First-principles data

formula & symmetry & case & functional & lowest optical phonon at the zone centre (negative if imaginary) [cm⁻¹] \\
\hline
PdCo$_4$Fe$_5$ & #123 & - & MACE-MPA-0 (machine-learned potential) & 76.12 \\
C$_3$H$_{20}$N$_4$O$_{10}$ & #42 & P = 3 GPa & rVV10 & 62.49 \\
AuPdSi$_4$ & #123 & - & PET-OMat-S (machine-learned potential) & 73.96 \\
AgPt$_5$ & #189 & - & DFT-PBEsol & 53.37 \\
Zn$_2$Mg$_4$Se$_5$Te & #156 & - & PET-MAD-S 1.6 (machine-learned potential) & 28.45 \\
AlHgCuTe$_3$ & #8 & - & MACE-MPA-0 (machine-learned potential) & 33.17 \\
In2AlPAs2 & P3m1 & - & PET-OMat-S+D3(BJ) (machine-learned potential) & 29.75 \\
Sn$_6$AgBa & #123 & - & PET-OMAD-S (machine-learned potential) & 32.11 \\
Pd$_9$Cr$_2$Ti & #123 & - & MACE-MPA-0 (machine-learned potential) & 75.78 \\
CO2 & P42/mnm & at 0.5 GPa & DFT (LDA) & 132.1 \\
ZnKRbS & #216 & - & AM05 & 51.02 \\
Ir$_2$NbTiY & #119 & - & PET-OMAD-S (machine-learned potential) & 102.5 \\